First-principles data

At the r2SCAN on HSE06 geometries level, a complex of a Ga dopant on an Al site and a Ca dopant on an Al site in sapphire (Al2O3) (charge 0, spin 1/2, about C1 symmetry, nucleus: O with 2 Al at 1.87 to 1.93 Å, 1 Ga at 1.93 Å and 1 Ca at 2.15 Å, 2.18 Å from the atom with the most spin) shows a quadrupole coupling eQVzz/h of ¹⁷O of -4.65 MHz and a net spin on the atom (in its Voronoi cell) of 0.350 electrons.
At the r2SCAN on HSE06 geometries level, a Nb dopant on a Zr site in baddeleyite (ZrO2) (charge 0, spin 1/2, about C1 symmetry, nucleus: O with 2 Zr at 2.07 to 2.08 Å and 1 Nb at 2.08 Å, 2.08 Å from the atom with the most spin) (remark: the sign means little, as η is near 1) shows a quadrupole coupling eQVzz/h of ¹⁷O of 0.91 MHz.